First-principles data

HSE06 run on missing O atom near the interface of amorphous SiO2 with amorphous InGaZnO4, in a-InGaZnO4 4.3 Å from interface 2, at a site bound to 4 Zn, Fermi energy at the a-InGaZnO4 valence-band edge, against the isolated O2 molecule (remark: one site in one model; a nearby site is lower; a lower state of another sort isn't counted; not converged with the cell's size; a lower structure may be missing; not checked against measurements) finished: formation energy, charge state +2 = -1.72 eV